The reaction C2H5O* → C2H4 + OH* at a full inhibitor layer of ethanol (bound by EtOH + OH* → C2H5O* + H2O; 3.4 per nm²) on a-SiO₂ with an OH site density of 4.1 sites/nm² (simulation cell cross-section 1.45 nm²) was studied in optB88-vdW//r²SCAN+rVV10 (remark: r2SCAN+rVV10 missed its lab check on layers' densities and losses; one patch of a glass that a learned potential made; the slab has a lower form), where its activation energy (E_act) equals 2.36 eV, its reaction energy with products adsorbed equals 0.45 eV, its reaction energy to the separated products equals 0.98 eV and its energy of desorption of the volatile product equals 0.53 eV.

Within r²SCAN+rVV10, the reaction Si-H* + Hf(MeCp)2Me2 → Si-Me* + HfH(MeCp)2Me (Hf(MeCp)2Me2 = dimethylbis(methylcyclopentadienyl)hafnium) on Si(100)-(2×1) with H-Si-Si-H surface dimers (one H per dimer atom) (simulation cell cross-section 1.18 nm²) (remark: this method missed its lab check on barriers; crowded by its periodic images) is found to have an energy barrier with respect to the adsorbed state of 1.15 eV.

The reaction SiH4(g) + H* → SiH3* + H2(g) (exchange with a surface group; the molecule's Si atom gives one of its own H atoms to the leaving group, and takes the surface's) at a surface Ge atom on H-terminated Ge(001)-(2×1) (periodic surface cell, 2.56 nm²) was studied in rev-vdW-DF2//r²SCAN+rVV10 (remark: not checked against measurements), where its activation energy with respect to the adsorbed reactant equals 2.29 eV, its saddle-point energy relative to the separated reactants equals 2.10 eV, its activation energy of the reverse reaction starting from the adsorbed products equals 2.44 eV and its energetic span of the reaction path, desorption included (largest rise from any state to a later one) equals 2.29 eV.

Within RPBE//r²SCAN+rVV10, the reaction N-SiH2(NEt2)* + NH2 → N-SiH(NEt2)* + NH3 (hydrogen abstraction by a radical; following N-H* + SiH2(NEt2)2 → N-SiH2(NEt2)* + HNEt2; the grafted Si is bonded to one NH of the surface) on β-Si3N4(0001) with 6.0 NH2 and 6.0 NH per nm² (1.50 nm² cell) (remark: not checked against measurements) is found to have a ΔE‡ relative to the adsorbed reactants of -0.02 eV, a relative energy of the TS (separated reactants = 0) of -0.09 eV, an Ea,rev (from adsorbed products) of 0.97 eV and an overall barrier for reaction and desorption, taken as the largest uphill energy difference from any earlier to any later state of 0.09 eV.

Within r²SCAN+rVV10, the reaction CH3* + H* → CH4(g) (recombinative desorption) at two neighbouring rebonded atoms at a step's foot (Si-CH3 and Ge-H) on otherwise Cl-covered Si(001)-2×1 with rebonded SB steps (4.73 nm² cell) (remark: this method missed its lab check on barriers) is found to have a forward reaction barrier, Ea,fwd of 2.65 eV and an activation energy of the reverse reaction starting from the adsorbed products of 0.90 eV.